Computed values

Formula  Space group  Case  experiment  Method  Result
NaAcS2 (sodium actinium sulfide)  R-3m  temperature: 300  -  r2SCAN  lattice thermal conductivity κL in the c direction at 300 K from the phonon BTE with the r2SCAN functional 1.14 W/mK
La2O2Se  P-3m1  temperature: 300  -  r2SCAN  lattice thermal conductivity κL in the c direction at 300 K from the phonon BTE with the r2SCAN functional 8.55 W/mK
BaMg2Ga2N4 (barium magnesium gallium nitride)  P4/m  temperature: 300, grain: 20  -  r2SCAN  lattice thermal conductivity κL in the c direction at 300 K from the phonon BTE with the r2SCAN functional 12.32 W/mK
TlCu2Se3 (thallium copper selenide)  C2/m  temperature: 300, grain: 20  -  r2SCAN  lattice thermal conductivity κL in the c direction at 300 K from the phonon BTE with the r2SCAN functional 0.30 W/mK
O16P3VZn6  P1  temperature: 300  -  r2SCAN  lattice thermal conductivity κL in the c direction at 300 K from the phonon BTE with the r2SCAN functional 1.19 W/mK
La2N2S  C2/m  temperature: 300  -  r2SCAN  lattice thermal conductivity κL in the c direction at 300 K from the phonon BTE with the r2SCAN functional 5.72 W/mK
MgZn4Se5 (magnesium zinc selenide)  I-4  temperature: 300  -  r2SCAN  lattice thermal conductivity κL in the c direction at 300 K from the phonon BTE with the r2SCAN functional 12.51 W/mK
Ga4GeSb2Te  I-4  temperature: 300  -  r2SCAN+rVV10  lattice thermal conductivity κL in the c direction at 300 K from the phonon BTE with the r2SCAN functional 12.05 W/mK
BaGeTeO6  P312  temperature: 300  -  r2SCAN  lattice thermal conductivity κL in the c direction at 300 K from the phonon BTE with the r2SCAN functional 4.65 W/mK
Li7NbO6 (lithium niobium oxide)  P1  temperature: 300  -  r2SCAN  lattice thermal conductivity κL in the c direction at 300 K from the phonon BTE with the r2SCAN functional 3.25 W/mK
Cd5OS4  I-4  temperature: 300  -  r2SCAN  lattice thermal conductivity κL in the c direction at 300 K from the phonon BTE with the r2SCAN functional 5.52 W/mK
SrZn2O3 (strontium zinc oxide)  Cmc21  temperature: 300, grain: 20  -  r2SCAN  lattice thermal conductivity κL in the c direction at 300 K from the phonon BTE with the r2SCAN functional 5.32 W/mK
La3ScO6 (lanthanum scandium oxide)  Ia-3  temperature: 300  -  r2SCAN  lattice thermal conductivity κL in the c direction at 300 K from the phonon BTE with the r2SCAN functional 2.64 W/mK
Hg2ZnTe3  Imm2  temperature: 300, grain: 50  -  r2SCAN  lattice thermal conductivity κL in the c direction at 300 K from the phonon BTE with the r2SCAN functional 0.91 W/mK; r2SCAN lattice thermal conductivity for 50 nm grains normalized to the bulk value at 300 K 54.3 %
ZnIn2SeS3  P1  temperature: 300  -  r2SCAN  lattice thermal conductivity κL in the c direction at 300 K from the phonon BTE with the r2SCAN functional 7.17 W/mK
CdGa4Sb4Se  Cm  temperature: 300  -  r2SCAN  lattice thermal conductivity κL in the c direction at 300 K from the phonon BTE with the r2SCAN functional 8.69 W/mK
YSc2N3 (yttrium scandium nitride)  P-3m1  temperature: 300, grain: 1  -  r2SCAN  lattice thermal conductivity κL in the c direction at 300 K from the phonon BTE with the r2SCAN functional 14.87 W/mK
LiLaCl4  I41/a  temperature: 300  -  r2SCAN+rVV10  lattice thermal conductivity κL in the c direction at 300 K from the phonon BTE with the r2SCAN functional 1.72 W/mK
AsInSe  Pbam  temperature: 300  -  r2SCAN+rVV10  lattice thermal conductivity κL in the c direction at 300 K from the phonon BTE with the r2SCAN functional 10.81 W/mK; gain in phonon thermal conductivity at 300 K on removing isotope scattering (r2SCAN with a dispersion correction) 1.4 %
Ca3PbSe4 (calcium lead selenide)  R-3m  temperature: 300  -  r2SCAN  lattice thermal conductivity κL in the c direction at 300 K from the phonon BTE with the r2SCAN functional 1.71 W/mK
CdBeSe2 (cadmium beryllium selenide)  I-42d  temperature: 300  -  r2SCAN+rVV10  lattice thermal conductivity κL in the c direction at 300 K from the phonon BTE with the r2SCAN functional 6.31 W/mK
SrWN3  C2/m  temperature: 300, grain: 20  -  r2SCAN  lattice thermal conductivity κL in the c direction at 300 K from the phonon BTE with the r2SCAN functional 7.47 W/mK
AgZn2GaS4 (silver zinc gallium sulfide)  I-4  temperature: 300  -  r2SCAN+rVV10  lattice thermal conductivity κL in the c direction at 300 K from the phonon BTE with the r2SCAN functional 3.54 W/mK
Ge2Te3  C2/m  temperature: 300, grain: 20  -  r2SCAN+rVV10  lattice thermal conductivity κL in the c direction at 300 K from the phonon BTE with the r2SCAN functional 0.34 W/mK
double perovskite O6SbSr2Y  -  temperature: 300  -  r2SCAN  lattice thermal conductivity κL in the c direction at 300 K from the phonon BTE with the r2SCAN functional 3.57 W/mK
Al2SiO5  Pnnm  temperature: 300  thermal conductivity 7.57 W/(m K) (andalusite, 298 K, natural)  r2SCAN  lattice thermal conductivity κL in the c direction at 300 K from the phonon BTE with the r2SCAN functional 14.28 W/mK
CdZn4Te5 (cadmium zinc telluride)  I-4  temperature: 300  -  r2SCAN  lattice thermal conductivity κL in the c direction at 300 K from the phonon BTE with the r2SCAN functional 7.94 W/mK
CdZn2Te3 (cadmium zinc telluride)  Imm2  temperature: 300  -  r2SCAN+rVV10  lattice thermal conductivity κL in the c direction at 300 K from the phonon BTE with the r2SCAN functional 6.99 W/mK
Mg3ZnS4 (magnesium zinc sulfide)  Pmn21  temperature: 300  -  r2SCAN+rVV10  lattice thermal conductivity κL in the c direction at 300 K from the phonon BTE with the r2SCAN functional 14.44 W/mK
LiSbTeO6  R3  temperature: 300  -  r2SCAN  lattice thermal conductivity κL in the c direction at 300 K from the phonon BTE with the r2SCAN functional 23.18 W/mK
MgCdSi2P4  I-4  temperature: 300, grain: 50  -  r2SCAN  lattice thermal conductivity κL in the c direction at 300 K from the phonon BTE with the r2SCAN functional 12.71 W/mK
GeLa2MgO6  P21/c  temperature: 300  -  r2SCAN  lattice thermal conductivity κL in the c direction at 300 K from the phonon BTE with the r2SCAN functional 2.79 W/mK